First-principles data

DFT-PBEsol predicts that BiTa₂Na₃O₉ in P-3m1, trigonal has a lowest optical phonon at the zone centre (negative if imaginary) of -110.0 cm⁻¹, a mean electronic relative permittivity of 5.119, a long-wavelength refractive index (mean over directions) of 2.263 and a birefringence (extraordinary less ordinary index) of -0.006.
DFT-PBEsol gives Au₂K₂SeS₃ in Amm2, orthorhombic a bulk modulus of 26 GPa.
r2SCAN+SOC gives La₃SbBiAs in C2/c, monoclinic (under an applied pressure of 1 GPa) a density of states within about 0.4 eV of the Fermi level of 0.166 states/eV per atom.
PET-MAD-S 1.6 (machine-learned potential) gives Hf2Ta3VC4 in C2 a transverse speed of sound in a polycrystal of 3.236 km/s and an elastic Debye temperature of 451.8 K.
DFT-PBEsol gives Mg5GaSn in P4/mmm a density of states within about 0.2 eV of the Fermi level of 0.301 states/eV per atom.
BLYP predicts that Ti₂Hf₂CN₃ in P4mm, tetragonal has a volume of 11 Å³ per atom.
B3LYP gives GaCd₂CuTe₄ in I-42m, tetragonal a calculated smallest direct gap of 1.333 eV.
PET-MAD-S 1.6 (machine-learned potential) gives Rh₂NbW₃ in Fmm2, orthorhombic a shear modulus (Hill average) of 76.05 GPa, a Young's modulus (Hill average) of 207.8 GPa, a Poisson's ratio (Hill average) of 0.366, a longitudinal speed of sound in a polycrystal of 4.962 km/s, a transverse speed of sound in a polycrystal of 2.281 km/s and an elastic Debye temperature of 303.1 K.
DFT (LDA) gives CoFCl in P2₁/m, monoclinic (remark: doubtful: it relaxed to a cell whose proportions differ from the given one's by over 8%) a volume of 14 Å³ per atom.
PBEsol+D3(BJ) predicts that GaCs₂F₅ in P4/mmm, tetragonal has a mean electron effective mass of 0.58 electron masses.
GAM predicts that Pd4Zn2AgSn in P4/mmm (remark: doubtful: it relaxed to a cell whose proportions differ from the given one's by over 8%) has a volume of 17 Å³ per atom.
DFT-HSE06 gives K2AuBr2Cl2 in Cmmm (-0.5% biaxial strain in the (001) plane) a lowest optical phonon at the zone centre (negative if imaginary) of 43.17 cm⁻¹.
DFT-PBEsol predicts that NbZrC in P-62m, hexagonal has a lowest optical phonon at the zone centre (negative if imaginary) of -197.6 cm⁻¹.
DFT-HSE06 predicts that Pd₂Ti in Fmmm, orthorhombic has a density of states within about 0.4 eV of the Fermi level of 0.430 states/eV per atom and a highest zone-centre vibration of the computed cell of 262.6 cm⁻¹.
DFT-PBEsol gives AgAuCaBa in Amm2, orthorhombic a resistivity at 300 K of 24 μΩ cm.
DFT-PBEsol gives VBi₂SbO₈ in I-4, tetragonal (remark: doubtful: two programs disagree under PBEsol) a static dielectric constant of 42.
vdW-DF gives Mg₂CaS₃ in Immm, orthorhombic a formation energy of -1.9 eV per atom.
MACE-MPA-0 (machine-learned potential) predicts that Sr4Ir2Pt2C3N in Fmmm has a bulk modulus of 92 GPa.
SevenNet-0 (machine-learned potential) gives Al₂CuAg in Cm, monoclinic a volume of 15 Å³ per atom.
BEEF-vdW predicts that A15 IrMo₃ (under an applied pressure of 2.5 GPa) has a lowest optical phonon at the zone centre (negative if imaginary) of 85.45 cm⁻¹.
PBEsol+DMFT gives Mo₂VTiO₆ in R3, rhombohedral a largest lasting moment of a d shell in the paramagnet of 2.236 μB and a largest instantaneous moment of a d shell of 2.537 μB.
RPA@r2SCAN gives SnTiLi₄O₆ in C2/m, monoclinic a formation energy of -2.4 eV per atom.
MACE-MPA-0 (machine-learned potential) predicts that Mo3Si4Ge2 in C2 has a bulk modulus of 221 GPa.
AM05 predicts that Li3Sb in Fm-3m (+2.4% shear strain between [110] and [001]) has a lowest optical phonon at the zone centre (negative if imaginary) of 176.7 cm⁻¹.
DFT-r2SCAN gives Pb4SnSTe4 in R-3m (+1% biaxial strain in the (10-10) plane) a volume of 33 Å³ per atom.
r2SCAN+rVV10 predicts that HfZr2PbO8 in I-42m (at 7.5 GPa) has a volume of 11 Å³ per atom.
DFT-r2SCAN gives ZnInPS in R3m (remark: doubtful) a static dielectric constant of 11.
DFT-PBEsol gives RhAlF₆ in R-3, rhombohedral (under uniaxial strain of +3% in the [1-100] direction) a calculated band gap of 1.7 eV.
PET-OMat-S (machine-learned potential) predicts that AlZnSr₂ in R3m, rhombohedral (remark: without LO-TO splitting) has a highest zone-center phonon frequency of 250 cm⁻¹.
SevenNet-l3i5 (machine-learned potential) gives KCuCl2 in R-3m (-1% biaxial strain in the (0001) plane) a volume of 38 Å³ per atom.
PET-OMat-S (machine-learned potential) gives Zn₃Ca₂ in P-3m1, trigonal a formation energy of -0.2 eV per atom.
rigid-ion Morse (force field) predicts that Zn₂BaO₃ in Immm, orthorhombic (remark: doubtful: it relaxed to a cell whose proportions differ from the given one's by over 8%) has a lowest optical phonon at the zone centre (negative if imaginary) of 101.3 cm⁻¹.